Computed values

| formula | symmetry | system | functional | remark | result |
|---|---|---|---|---|---|
| Zn3Mg6Sr2 | P-62m, no. 189 | (10-10) face, 22.1 Å thin film | DFT (r2SCAN) | - | ⟨d_NN⟩ 2.860 Å; film thickness t from the outermost nuclear positions 20.18 Å; separation of the closest pair of atoms 2.649 Å |
| Sc6As2S | C2/m, no. 12 | (010) face, 5.6 Å thin film | BEEF-vdW | doubtful: it includes the strain energy of another functional's geometry | surface energy 1.4 J/m2 |
| Sn2Mn2Ba | I4/mmm, no. 139 | neutral barium vacancy, supercell size: 25 atoms, reference: pure elements | DFT (PBEsol) | - | E_f 3.7 eV |
| ZnAu5Pd2 | Pbam, no. 55 | platinum atom occupying a gold lattice site (site 3 of 3), 1 out of 20 | DFT (PBEsol) | - | substitution energy E_sub 0.2 eV |
| ScSbO4 | I41md, no. 109 | germanium atom occupying an antimony lattice site, 1 out of 4 | vdW-DF-cx | - | total spin magnetic moment of the cell 0.926 Bohr magnetons; largest on-site spin moment 0.225 Bohr magnetons |
| Al4Co6RhAg5 | Fmm2, no. 42 | - | PET-OMat-S (machine-learned potential) | doubtful: the cell and its end members may not have kept one structure | Rh3Co3Al2–Ag3Co3Al2 mixing energy (Pm endmembers as reference) 21.77 meV atom⁻¹ |
| famatinite-type Cu3AsSe4 | - | magnesium atom occupying an arsenic lattice site, 1 out of 4 | hybrid DFT (HSE06) | doubtful: it includes the strain energy of another functional's geometry | substitution energy E_sub -0.8 eV |
| EuC2 | I4/mmm, no. 139 | (100) face, 7.6 Å thin film | hybrid DFT (HSE06) | - | net spin moment 2.3 μ_B/atom |
| AlIn5P2As3Sb | Pm | - | PET-OMAD-S (machine-learned potential) | - | bulk elastic modulus 56 GPa |
| Rh2LaSrN2 | P-4m2, no. 115 | neutral nitrogen vacancy, supercell size: 24 atoms, reference: pure elements | PET-OMat-S (machine-learned potential) | - | E_f 2.8 eV |
| GaZr2Sb3 | P-4m2, no. 115 | neutral gallium-on-zirconium antisite defect, supercell size: 24 atoms, reference: pure elements | SevenNet-0 (machine-learned potential) | - | E_f 2.1 eV |
| Ti3Ta2C4 | C2/m | (001) surface, 13.0 Å film | DFT (r2SCAN) | - | density of states within about 0.2 eV of the Fermi energy 0.468 states/eV per atom |
| B4PAs2Sb | R3m, no. 160 | - | PET-MAD-S 1.6 (machine-learned potential) | - | formation energy per atom 0.0 eV/atom |
| CrCoPt2 | P4/mmm | neutral Co-on-Pt antisite, 32-atom cell | DFT (r2SCAN) | - | density of states within about 0.4 eV of the Fermi energy 0.820 states/eV per atom; spin polarization P close to the Fermi level 24.25 %; total spin magnetic moment of the cell 44.47 Bohr magnetons; largest on-site spin moment 3.145 Bohr magnetons |
| GaAlPSb | Cm | (010) surface, 10.2 Å film | r²SCAN+rVV10 | - | E_vac − E_CBM 3.9 eV |
| L12 Ni3Ge | Pm-3m | - | DFT (r2SCAN) | - | density of states within about 0.4 eV of the Fermi energy 0.641 states/eV per atom |